Computed values

* Ga<sub>2</sub>Al<sub>4</sub>Zn<sub>2</sub>Fe [Amm2]: MS2 calculated band gap 0.00 eV
* ordered Ba0.5Sr0.5InP [Imma]: HSE calculated band gap 0.00 eV
* KHSeO<sub>3</sub> [P-1], (110) surface plane, film thickness 10.0 Å: DFT-LDA calculated band gap 4.01 eV
* AgMgSr, (100) slab, thickness ≈ 8 Å, indices referred to the ordered cell: HSE calculated band gap 0.00 eV
* Pd<sub>2</sub>ZrSi<sub>2</sub> [I4/mmm]: DFT-LDA calculated band gap 0.00 eV
* AgLiTl<sub>2</sub>I<sub>2</sub>Cl<sub>2</sub> [Pmm2]: GGA-PBEsol calculated band gap 1.82 eV
* Cu<sub>2</sub>ScLuO<sub>2</sub>Se<sub>2</sub> [P4mm]: HSE calculated band gap 2.31 eV
* GaIn<sub>3</sub>Se<sub>4</sub> [Cm], atomically thin sheet, 2-layer slab: DFT-LDA calculated band gap 0.93 eV
* ZnAg<sub>2</sub>Sc [P4mm], (110) surface plane, film thickness 11.7 Å: HSE calculated band gap 0.00 eV
* Ti<sub>2</sub>La<sub>3</sub>N<sub>6</sub> [I4/mmm], (101) surface plane, film thickness 7.7 Å: HISS calculated band gap 0.00 eV
* Ti2SnN [R3m]: DFT-LDA calculated band gap 0.00 eV
* AlNi<sub>3</sub>U<sub>2</sub> [P6<sub>3</sub>/mmc], (10-10) surface plane, film thickness 13.4 Å: DFT-LDA calculated band gap 0.00 eV